A free-standing 2D crystal of AlBAs₂ (in the AlBP₂ lattice) was studied in r²SCAN, where its E_vac − E_CBM equals 3.40 eV. Within SevenNet-0 (machine-learned potential), Mg₂Cd₃S₄Se (R3m) is found to have a modulus of rigidity (Hill average) of 13.60 GPa, an E_Hill of 37.38 GPa, a C11 of 71.15 GPa, a C12 of 42.74 GPa, a C13 of 34.98 GPa and a C33 of 80.71 GPa. TiW₂N₃ (I4/mmm) was studied in GGA-PBEsol, where its atomic volume equals 10.0 Å3/atom. ordered AlSe₀.₆₂₅S₀.₃₇₅ (Pm) ((001) in-plane biaxial strain of +2.4%, no out-of-plane cell relaxation) was studied in GLLB-SC (remark: doubtful), where its conduction-band effective mass equals 0.51 m₀. LaAgO₂ (P6₃/mmc) (pressurized to 10 GPa) was studied in BLYP, where its static k value equals 10.3. Cd₂SnGeO₆ (R3) was studied in SevenNet-l3i5 (machine-learned potential), where its softest optical mode frequency at q = 0 (negative if unstable) equals 94.12 1/cm. In₃AlP₃As (P3m1) was studied in PET-OMat-S (machine-learned potential), where its atomic volume equals 25.7 Å3/atom. Within GGA-PBEsol, BaCdFeH6 (F-43m) is found to have a conduction-band effective mass of 1.12 m₀.